Computed values

Within r2SCAN with HSE06 band edges, the Rh(Ga) defect in gallium arsenide (remark: spin-orbit coupling matters here, and is left out; less sure for a partly filled d or f shell; a charge may not be stable) is found to have a (−/2−) CTL above the VBM of 1.34 eV and a (−/2−) CTL below the CBM of 0.02 eV.

an O vacancy near the interface of amorphous Al2O3 on amorphous InGaZn4O7 (1.3 Å into the amorphous Al2O3 from interface 2, at a site bonded to 2 Al + 1 In) was studied in r2SCAN (remark: one site in one model; one charge is only metastable; includes a wider rearrangement of the stack; a lower structure may be missing; the same calculation in HSE06 missed its lab check), where its Et − Ev (+2/0), a-InGaZn4O7 equals 2.49 eV.

the gas-phase dissociation BHCl2⁻ → BHCl⁻ + Cl was studied in ωB97M-V//ωB97X-D3(BJ) (remark: not checked against measurements), where its E_diss at 0 K equals 4.71 eV.

The reaction Si-N + H2S → Si-SH + H-N of one molecule with one Si-N bond in Si36N22C28H54 model of a-SiCN:H at 39 at% H (at one 1.73 Å bond picked as typical, with the attacked Si bonded to 2 N and 2 C, and the leaving N to 1 H and 2 Si at angles of 121° and 123° to the bond) was studied in transition-state theory on r2SCAN+rVV10 (remark: not checked against measurements; the glass is a bond-switching model; may be several orders of magnitude too high; the attacked bond doesn't fully break; no tunnelling or back reaction), where its log₁₀ k (k in s⁻¹, from the reactant complex, 25 °C) equals -19.1 and its lg r at 25 °C (reaction frequency r per bond in s⁻¹, gas uptake equilibrated at 1 bar) equals -22.7.

A free-standing 1.06 nm diameter [010] nanowire of RhSi [Pnma] (20 atoms per repeat, as Rh10Si10, 300 K, current along the wire) was studied in PBEsol on rescaled r2SCAN geometries (remark: not checked against measurements; partly reconstructed from the ideal cut), where its G_ball equals 5.21 G₀, its Sharvin conductance per unit cross section GSh/A equals 0.460 ×10¹⁵ S/m², its ratio of ballistic conductance per cross-sectional area to that of the bulk equals 1.21 and its electrical conductivity normalized to the bulk value for the same constant relaxation time equals 0.644.

Within optB88-vdW on rev-vdW-DF2 geometries, an ordered monolayer of the thiol C11H24S (R-SH → RS* + ½ H2, R = undecyl) on bare W(110) surface (4.72 molecules per nm², 1 per cell) (remark: not checked against measurements; noisy by about 0.05 eV) is found to have a work function Φ of the uncoated substrate of 5.07 eV.

the aqueous conversion of [TiO(NO3)(OH)(H2O)3] (distorted octahedral, singlet, ligand bound by 1 O) to [Ti(NO3)(OH)3(H2O)2] (octahedral, singlet, ligand bound by 1 O) (balanced by liquid water; ligand, in any protonation state: nitrate) was studied in ωB97M-V/SMD//B3LYP-D4 with no outer waters (remark: not checked against measurements), where its standard Gibbs free energy change at 25 °C equals -7.8 kJ/mol.

interstitial H in amorphous In-Ga-Zn oxide (In:Ga:Zn = 1:1:2) (charge -1, with H bonded to Ga at 1.66 Å, In at 1.87 Å, and 2.34 Å from the nearest O) was studied in r2SCAN (remark: a learned potential made the glass; this method's wavenumbers just missed their lab check), where its highest harmonic wavenumber of H equals 1854 cm^-1 and its Bader atomic charge of H equals -0.46 e.

Within optB88-vdW//r2SCAN+rVV10, an inhibitor layer of acetic acid (bound by AcOH + OH* → C2H3O2* + H2O) on amorphous SiO2 with 4.1 OH per 100 Å² of surface (1.45 nm² cell) (remark: r2SCAN+rVV10 missed its lab check on layers' densities and losses; one patch of a glass that a learned potential made; the slab has a lower form) is found to have a reaction energy per additional molecule on increasing the coverage from 0 to 0.7 nm⁻² of -0.20 eV, a reaction energy per additional molecule on increasing the coverage from 0.7 to 1.4 nm⁻² of 0.13 eV, a reaction energy per additional molecule on increasing the coverage from 1.4 to 2.1 nm⁻² of -0.04 eV, a reaction energy per additional molecule on increasing the coverage from 2.1 to 2.8 nm⁻² of 0.15 eV, a reaction energy per additional molecule on increasing the coverage from 2.8 to 3.4 nm⁻² of 0.04 eV and a reaction energy per additional molecule on increasing the coverage from 3.4 to 4.1 nm⁻² of 0.46 eV.

Within r2SCAN-D4//ωB97X-D3(BJ), gaseous YCp (name: (cyclopentadienyl)yttrium) (remark: not checked against measurements) is found to have an anion VDE of 0.88 eV.

Within LAK on r2SCAN geometries, an O atom (bonded to 3 In and 1 Zn; to 2 In and 1 Zn without the defect; 3.38 Å from the defect) at interstitial H (charge +1; as a hydroxyl; nearest metals In at 2.6 Å, Zn at 2.6 Å, In at 2.7 Å, In at 3.1 Å and In at 3.2 Å) in amorphous In-Zn oxide (In:Zn = 2:1) (remark: such values missed their lab check; a learned potential made the glass; includes a lasting rearrangement of the glass) is found to have a nuclear quadrupole coupling constant C_Q of ¹⁷O of -3.00 MHz.

Within rev-vdW-DF2, an ordered monolayer of the alcohol C18H38O (R-OH → RO* + H*, R = octadecyl, H* on a surface anion) on bare monoclinic HfO2(001) (2.53 molecules per nm², 2 per cell) is found to have a tail gauche bond count of 0 per cell, a mean number of adsorbate–substrate bonds of 2 per molecule and an avg. bond length, adsorbate O to substrate Hf of 2.15 Å.

the reaction SiClN(CH3)2* → SiN(CH3)2* + Cl* on Si-terminated tetragonal WSi2(112) was studied in harmonic transition-state theory on optB88-vdW//rev-vdW-DF2 (remark: the same calculation in rev-vdW-DF2 missed its lab check on barriers), where its log₁₀ of the forward rate constant kf (s⁻¹) at 200 °C equals 8.1, its log₁₀ of the forward rate constant kf (s⁻¹) at 300 °C equals 8.9, its log₁₀ of the forward rate constant kf (s⁻¹) at 400 °C equals 9.5 and its base-10 logarithm of the per-site reverse rate constant in s⁻¹ at 300 °C and unit coverages equals 6.8.

Within r2SCAN, C on Si's site next to interstitial Cu in diamond cubic Si [Fd-3m] (net spin 0 μB at charge +1 and 1 μB at charge 0) (remark: one charge is never the lowest (negative U); the pair isn't bound at some charges; this method missed its lab check) is found to have a (+/0) CTL above the VBM of 0.63 eV and a (+/0) CTL below the CBM of 0.15 eV.

an adlayer of atomic N on Al-terminated Al3Ti(110) (1.4 nm² cell) was studied in rev-vdW-DF2 (remark: the surface itself rearranges; lies above a mixture of thinner and denser layers in rev-vdW-DF2; may be far too high, as forms that rebuild the surface were set aside), where its WF at 10.7 per nm² equals 4.46 eV, its average QTAIM (Bader) charge per adsorbate at 10.7 nm⁻² equals -2.17 e and its WF at 13.6 per nm² equals 5.01 eV.

Within ωB97M-V//ωB97X-D3(BJ), the gas-phase ion-pair dissociation e⁻ + WHCl → WCl⁺ + H⁻ + e⁻ (remark: not checked against measurements) is found to have a thermochemical threshold at 0 K of 10.18 eV.